First-principles data

Formula & Symmetry & Case & Method & Result \\
\hline
MgCdZn$_2$S$_4$ & P3m1 & +1.5% strain along [11$\bar{2}$0], no Poisson relaxation & DFT-PBE & hole mass (harmonic mean over directions) 0.522 m_e; energy relative to the unstrained cell 1.153 meV/atom; uniaxial stress, positive in tension 1.367 GPa \\
MgZn$_2$O$_3$ & P6$_3$mc & pressurized to 3 GPa & DFT-PBEsol & hole mass (harmonic mean over directions) 0.665 m_e \\
rocksalt titanium nitride & Fm$\bar{3}$m & +3% equibiaxial strain in (001) & DFT-PBE & lowest optical phonon at the zone centre (negative if imaginary) 416.1 cm⁻¹ \\
WV3S4Te4 & P3m1 & - & r2SCAN+rVV10 & density of states within about 0.4 eV of the Fermi level 0.325 states/eV per atom; spin polarisation near the Fermi level -18.48 %; largest spin moment on one atom 1.263 μB \\